Crystal	Case	Theory	Remark	Result
OH⁻-induced rupture of the Si–Si bond in the model silicon cluster Si(OH)3-Si(OH)3 in water	3 additional explicit H₂O, etchant at 1 mol L⁻¹, associative reaction path	B3LYP-D4/C-PCM	this method missed its lab check; B3LYP-D4 and ωB97M-V disagree, so the saddle may be misplaced	free energy rise between the two structures that determine the ωB97M-V barrier (25 °C) 77.7 kJ/mol
a-In-Ga-O (cation ratio In:Ga = 1:2)	O atom (neighbours Ga at 1.85 Å (which has 5 O), Ga at 1.91 Å (3 O), In at 2.12 Å (6 O); 2.61 Å from the defect) at an O vacancy holding one H (charge -1; as H on metal; the missing O was bonded to 2 Ga; nearest metals Ga at 1.4 Å, Ga at 1.7 Å, Ga at 2.6 Å, In at 2.9 Å and In at 3.5 Å)	HSE06 on r2SCAN geometries	such values missed their lab check; a learned potential made the glass; metals trap two of the electrons, and in HSE06 such forms are almost never as stable as charge +1	nuclear quadrupole coupling constant C_Q of ¹⁷O 5.13 MHz; EFG tensor asymmetry 0.34
cubic SrTiO3 (Pm-3m) with Sb on 12.5% of the Ti sites (2.1×10²¹ cm⁻³)	periodic array of neutral dopants, at the undoped r2SCAN lattice, no spin-orbit coupling	HSE06 on r2SCAN geometries	not checked against measurements; forms that distort the whole host were lower	valence band edge shift due to doping (lowest split component) -0.375 eV; spectral weight carried by the lowest component of the split valence band maximum 31 %; energy of the second-lowest VBM-derived level in the doped crystal relative to the undoped VBM -0.144 eV; Bloch spectral weight of the second level of the split VBM in order of increasing energy 69 %
Si-rich a-SiN:H with 13 at.% H (Si52N56H16 model)	reaction Si-H + HCl → Si-Cl + H2 of one molecule with one Si-H bond, at one 1.5 Å bond picked for a low transition state and for a low product, with the attacked Si bonded to 1 H, 2 N and 1 Si, and the leaving H to 1 Si	r2SCAN+rVV10	this method missed its lab check on reaction energies; the glass is a bond-switching model	reaction free energy (25 °C, 1 bar of each gas, by-product in the gas phase) -1.26 eV; reaction free energy (400 °C, 1 bar of each gas, by-product in the gas phase) -1.20 eV; reaction free energy (900 °C, 1 bar of each gas, by-product in the gas phase) -1.13 eV